Simulation summary

r2SCAN ΔSCF on r2SCAN+rVV10 geometries run on α-cristobalite SiO2(101) with 4.9 Q³ silanols/nm², C atom (in C9H23HfN3; bonded to 3 H and N; C-N 1.46 Å) of the adsorbed product of the step O-Hf(NEtMe)3* + H → O-Hf(NEtMe)2(NMeCHMe)* + H2 (earlier: Hf(NEtMe)4 binds at O-H and loses NEtMe as HNEtMe), coverage 0.61 per nm² (remark: not checked against measurements; the product may have lower forms) finished: core-level C 1s binding-energy shift (relative to C bonded to 3 H and N in gaseous Hf(NEtMe)4) = 0.45 eV, initial-state part of the C 1s shift (relative to C bonded to 3 H and N in gaseous Hf(NEtMe)4) = 0.89 eV, final-state (screening) part of the C 1s shift (relative to C bonded to 3 H and N in gaseous Hf(NEtMe)4) = -0.44 eV